Computed values

orthorhombic ordered Zr0.5Ti0.5 in Pmma was studied in r²SCAN, where its E_form equals 0.05 eV per atom.
orthorhombic Li2Ba5Ga2P4H2S2 in Imm2 was studied in r²SCAN, where its E_form equals -1.20 eV per atom.
hexagonal Ba3ZnTe2S3 in P63/m was studied in r2SCAN+rVV10, where its E_form equals -1.74 eV per atom.
orthorhombic ZnSnN2 in Pna21 was studied in HSE, where its E_form equals 0.02 eV per atom.
FeZn3 in Pm-3m was studied in r²SCAN, where its E_form equals -0.02 eV per atom.
tetragonal TaMo3 in P4/mmm was studied in r²SCAN, where its E_form equals -0.12 eV per atom.
Within HSE, tetragonal Al2GeSe in I-42d is found to have an E_form of -0.43 eV per atom.
Within HSE, hexagonal RbSnSb in P63mc is found to have an E_form of -0.37 eV per atom.
monoclinic As2TeO8 in P21/c was studied in r2SCAN+rVV10, where its E_form equals -1.14 eV per atom.
Within r²SCAN, VWC in P21212 is found to have an E_form of -0.35 eV per atom.
Within r2SCAN+rVV10, orthorhombic Mg2ZnAs2 in Fdd2 is found to have an E_form of -0.54 eV per atom.
Within r2SCANh, Li5Nb5WO18 in P3 is found to have an E_form of -2.73 eV per atom.
trigonal ZnHf2S4 in P-3m1 was studied in r²SCAN, where its E_form equals -1.40 eV per atom.
Within HSE, orthorhombic Li2ZnGa2O5 in Cmc21 is found to have an E_form of -1.98 eV per atom.
Within r2SCAN+rVV10, cubic MgAuSb in F-43m is found to have an E_form of -0.46 eV per atom.
trigonal Nd2BiO2 in P-3m1 was studied in r2SCAN+rVV10, where its E_form equals -2.75 eV per atom.
Within HSE, cubic ScIrTe in F-43m is found to have an E_form of -1.12 eV per atom.
Within r2SCAN+rVV10, monoclinic K2MoO2F4 in Cm is found to have an E_form of -2.82 eV per atom.
Within r²SCAN, Co2NiPt in Cmcm is found to have an E_form of -0.12 eV per atom.
Within r2SCAN+rVV10, cubic LiMg6ScO8 in Fm-3m is found to have an E_form of -3.07 eV per atom.
trigonal V2Mo3O14 in P3 was studied in r2SCAN+rVV10, where its E_form equals -2.18 eV per atom.
Within r²SCAN, tetragonal Ra3Bi4O12 in P4/mmm is found to have an E_form of -1.69 eV per atom.
Within r2SCAN+rVV10, wurtzite-kesterite Ag2ZnSnS4 is found to have an E_form of -0.48 eV per atom.
Within r²SCAN, orthorhombic Ca2GaAlO5 in Ima2 is found to have an E_form of -2.96 eV per atom.